DFT results

According to r2SCAN+rVV10, La2SiP (Cmcm) has a density of 5.16 g/cc, an energy relative to the most stable decomposition products of 14 meV/atom, a cohesive energy of the solid of 5.51 eV atom⁻¹ and a D(E_F) of 0.42 per eV per atom.
According to DFT (r2SCAN), the (001) surface of YP5O14 (Pnma) has a surface energy σ of 0.50 J/m2.
According to DFT (r2SCAN), CrFeAs2 (Pnnm) (remark: the magnetic order is undecided) has a net magnetization of 1.40 μB/atom.
At the r2SCAN+rVV10 level, Cd3Te2Se (Cc) shows a largest longitudinal-mode acousto-optic figure of merit of 18.30 10⁻¹⁵ s³/kg, a Brillouin figure (n⁷p²/ρv)_max of 12.6 10⁻⁹ m² s/kg, a pressure dependence of the mean index of refraction d⟨n⟩/dP of -8.00 10⁻³ per GPa and a stress-optical constant C_max of 45.27 per TPa.
At the r2SCAN+U level, CoAs2O6 (P-31m) shows a density of 5.66 g/cc and an energy relative to the most stable decomposition products of -58 meV/atom.
According to DFT (r2SCAN), the NiIrP (111) surface (F-43m) (no spin) has a surface energy σ of 1.49 J/m2.
According to DFT (r2SCAN), Ga6S7 (P21/m) has a density of 4.09 g/cc, an energy relative to the most stable decomposition products of 184 meV/atom and a cohesive energy of the solid of 3.51 eV atom⁻¹.
According to r2SCANh, Lu2MoO6 (C2/c) has a theoretical smallest valence-to-conduction band separation at the same k-point of 2.99 eV, a theoretical band gap in the presence of spin-orbit coupling of 2.96 eV, a density of 8.24 g/cc and an energy relative to the most stable decomposition products of -30 meV/atom.
At the r2SCAN with independent particles and r2SCAN0's gap level, La2SiO5 (P21/c) (gap: own, wavelength: 589, thickness: 500) shows a spread in the absorption edge across light polarizations of 0.09 eV, an absorption coefficient at 589 nm of 0.00 per μm, a theoretical maximum solar cell efficiency for a film 500 nm thick of 0.0 %, an independent-particle electronic dielectric constant of 3.25 and a V_d of 63.0.
According to DFT (r2SCAN), the (10-13) surface of hP12-WB2 (P63/mmc) has a surface energy σ of 2.50 J/m2.
According to r2SCAN with the gap of HSE06, with independent particles, PbMg2O4 (Pbam) has a film k at 193 nm of 0.55 and a 193 nm refractive index (RI) of the film of 1.98.
At the DFT (r2SCAN) level, AlSiO3 (P-31m) shows an ion-clamped dielectric constant (r²SCAN) of 2.95.